| Formula | Symmetry | Case | Method | Remark | Energy of formation [eV] |
|---|---|---|---|---|---|
| ordered Ge$_{0.25}$Si$_{0.75}$ | No. 156 | neutral missing silicon atom ($\mathrm{V_{Si}}$) (next to 4 Si), 72-atom supercell, Si-rich conditions | DFT-PBEsol | doubtful | 2.3 |
| Rh3Si2 | P-3m1 | neutral Rh vacancy (11-fold site), 30-atom cell, Si-rich | MACE-MPA-0 (machine-learned potential) | - | 1.0 |
| pyrochlore cadmium pyrotantalate | - | neutral missing cadmium atom ($\mathrm{V_{Cd}}$), 44-atom cell, chemical potentials of the pure elements | MACE-MPA-0 (machine-learned potential) | - | 3.8 |
| Al$_6$NbTi | No. 12 | neutral missing aluminum atom ($\mathrm{V_{Al}}$) (next to 8 Al, 1 Nb and 3 Ti), 24-atom cell, chemical potentials of the pure elements | DFT-PBE | doubtful: it includes the strain energy of another functional's geometry | 2.6 |
| Cd$_7$S$_5$Te$_2$ | No. 160 | neutral missing cadmium atom ($\mathrm{V_{Cd}}$) (site 2 of 7), 42-atom cell, chemical potentials of the pure elements | DFT (LDA) | - | 2.9 |
| orthorhombic chromium monoboride | - | neutral hydrogen interstitial defect ($\mathrm{H_{i}}$), 24-atom supercell, Cr-rich conditions | MACE-MPA-0 (machine-learned potential) | - | 0.7 |
| ordered Ta$_{0.875}$Nb$_{0.125}$C | No. 12 | neutral missing carbon atom ($\mathrm{V_{C}}$) (site 3 of 4), 32-atom cell, chemical potentials of the pure elements | DFT-PBE | - | 0.6 |
| N$_3$Sc$_2$Y | No. 164 | neutral nitrogen self-interstitial ($\mathrm{N_{i}}$), 24-atom cell, chemical potentials of the pure elements | DFT-PBE | doubtful: it includes the strain energy of another functional's geometry | 3.6 |